According to r²SCAN, VPd5Au4 [P4/mmm] has an ωp of 4.60 eV, a √⟨v_F²⟩ of 4.52 ×10⁵ m/s, a figure of merit ρ0λ of 11.8 ×10⁻¹⁶ Ω m², a ħω_p,min of 2.83 eV, a highest plasma frequency ωp in any direction of 5.27 eV and a best-axis ρλ of 8.95 ×10⁻¹⁶ Ω m².

At the r²SCAN level, Ba3Cu3Si2 [R-3m] shows an ωp of 3.08 eV, a √⟨v_F²⟩ of 4.61 ×10⁵ m/s, a figure of merit ρ0λ of 25.5 ×10⁻¹⁶ Ω m², a ħω_p,min of 2.91 eV, a highest plasma frequency ωp in any direction of 3.40 eV and a best-axis ρλ of 20.8 ×10⁻¹⁶ Ω m².

At the r²SCAN level, Zr3VRu4 [P4/mmm] shows an ωp of 2.95 eV, a √⟨v_F²⟩ of 3.89 ×10⁵ m/s, a figure of merit ρ0λ of 26.1 ×10⁻¹⁶ Ω m², a ħω_p,min of 2.91 eV, a highest plasma frequency ωp in any direction of 2.97 eV and a best-axis ρλ of 25.5 ×10⁻¹⁶ Ω m².

According to r²SCAN, LaScPd2 [P4/mmm] has an ωp of 5.27 eV, a √⟨v_F²⟩ of 4.93 ×10⁵ m/s, a figure of merit ρ0λ of 9.16 ×10⁻¹⁶ Ω m², a ħω_p,min of 4.68 eV, a highest plasma frequency ωp in any direction of 5.55 eV and a best-axis ρλ of 8.39 ×10⁻¹⁶ Ω m².

At the r²SCAN level, Cu2MnIn [Fm-3m] shows an ωp of 7.17 eV, a √⟨v_F²⟩ of 9.16 ×10⁵ m/s, a figure of merit ρ0λ of 9.79 ×10⁻¹⁶ Ω m² and a transport spin polarization Pt of 53 %.

According to r²SCAN, LaScPd2Si2 [P-3m1] has an ωp of 4.16 eV, a √⟨v_F²⟩ of 5.93 ×10⁵ m/s, a figure of merit ρ0λ of 17.5 ×10⁻¹⁶ Ω m², a ħω_p,min of 3.76 eV, a highest plasma frequency ωp in any direction of 4.34 eV and a best-axis ρλ of 16.9 ×10⁻¹⁶ Ω m².

According to r²SCAN, La6CoAu2 [P2_1/c] has an ωp of 1.88 eV, a √⟨v_F²⟩ of 2.18 ×10⁵ m/s, a figure of merit ρ0λ of 32.8 ×10⁻¹⁶ Ω m², a ħω_p,min of 1.67 eV, a highest plasma frequency ωp in any direction of 2.02 eV and a best-axis ρλ of 28.6 ×10⁻¹⁶ Ω m².

According to r²SCAN, Ba2Ru2Ga5 [P4/mmm] has an ωp of 3.29 eV, a √⟨v_F²⟩ of 6.88 ×10⁵ m/s, a figure of merit ρ0λ of 33.5 ×10⁻¹⁶ Ω m², a ħω_p,min of 1.92 eV, a highest plasma frequency ωp in any direction of 3.79 eV and a best-axis ρλ of 26.0 ×10⁻¹⁶ Ω m².

According to r²SCAN, La3PdPt2Sn3 [P-62m] has an ωp of 2.37 eV, a √⟨v_F²⟩ of 3.85 ×10⁵ m/s, a figure of merit ρ0λ of 36.1 ×10⁻¹⁶ Ω m², a ħω_p,min of 1.99 eV, a highest plasma frequency ωp in any direction of 2.97 eV and a best-axis ρλ of 22.8 ×10⁻¹⁶ Ω m².

According to r²SCAN, Sr3Ga3Ge2 [Cmcm] has an ωp of 2.59 eV, a √⟨v_F²⟩ of 4.46 ×10⁵ m/s, a figure of merit ρ0λ of 37.4 ×10⁻¹⁶ Ω m², a ħω_p,min of 1.33 eV, a highest plasma frequency ωp in any direction of 3.71 eV and a best-axis ρλ of 20.0 ×10⁻¹⁶ Ω m².

According to r²SCAN, Nb4As3 [Cmcm] has an ωp of 2.46 eV, a √⟨v_F²⟩ of 2.84 ×10⁵ m/s, a figure of merit ρ0λ of 25.1 ×10⁻¹⁶ Ω m², a ħω_p,min of 2.30 eV, a highest plasma frequency ωp in any direction of 2.58 eV and a best-axis ρλ of 23.6 ×10⁻¹⁶ Ω m².

According to r²SCAN, HfZr5P6 [C2/m] has an ωp of 5.93 eV, a √⟨v_F²⟩ of 7.57 ×10⁵ m/s, a figure of merit ρ0λ of 11.2 ×10⁻¹⁶ Ω m², a ħω_p,min of 5.76 eV, a highest plasma frequency ωp in any direction of 6.12 eV and a best-axis ρλ of 10.6 ×10⁻¹⁶ Ω m².